We ran r2SCAN on the F_i–V_Si center in 4H-carborundum (P6_3mc, hexagonal) (quasi-cubic Si site, spin moment 2 μB in charge state -1 and 1 μB in charge state -2) (remark: the spin is unsure; the carrier changes its orbital on the way; such barriers missed their lab check, and real ones can be far lower) and found that its Marcus barrier height for electron trapping at the defect with charge -1 is 0.01 eV.
We ran HISS on the point defect As_O in monoclinic zirconium(IV) oxide (P2_1/c, monoclinic) (3-fold Zr-coordinated O site, mean distance 2.09 Å, total magnetic moment 1 μB for q = 0 and 0 μB for q = -1) (remark: it has rearranged away from the named sites; one charge is never the lowest (negative U); the host also self-traps holes; such barriers missed their lab check, and real ones can be far lower) and found that its Marcus barrier height for hole trapping at the defect with charge -1 is 2.40 eV.
When the V_O–Zr_Ga center in β-gallium sesquioxide (on an Ga site with 6 O neighbours (mean 2.00 Å) and an O site with 4 Ga neighbours (mean 2.01 Å), total moment 1 μB at q = +2 and 0 μB at q = +1, metastable geometry at q = +2 and +1) is calculated with HISS (remark: one charge is never the lowest (negative U); the pair isn't bound at some charges; such barriers missed their lab check, and real ones can be far lower), the Marcus barrier height for electron trapping at the defect with charge +2 is 0.19 eV.
When a vacancy of Al in theta-Al2O3 (C2/m) (on the Al site with 4 O neighbours at a mean 1.77 Å, net spin 2 μB at charge -1 and 1 μB at charge -2, in a metastable form at charge -2) is calculated with HISS (remark: such barriers missed their lab check, and real ones can be far lower), the Marcus barrier height for electron trapping at the defect with charge -1 is 1.53 eV and the Marcus barrier height for hole trapping at the defect with charge -2 is 0.36 eV.
When Hf on In's site next to a vacancy of O in bixbyite In2O3 (Ia-3) (on the In site with 6 O neighbours at a mean 2.19 Å, net spin 1 μB at charge +2 and 0 μB at charge +1) is calculated with r2SCAN (remark: the pair isn't bound at some charges; the host also self-traps holes; from an extrapolated curve; such barriers missed their lab check, and real ones can be far lower), the Marcus barrier height for hole trapping at the defect with charge +1 is 0.58 eV.
When the H_i–V_Hf center in monoclinic hafnium(IV) oxide (P2_1/c, monoclinic) (net magnetization 0 μB (q = +1), 1 μB (q = 0), metastable geometry for q = 0) is calculated with HISS (remark: a lower electronic state was found; the carrier changes its orbital on the way; one vibration describes it poorly; such barriers missed their lab check, and real ones can be far lower), the Marcus barrier height for electron trapping at the defect with charge +1 is 0.04 eV.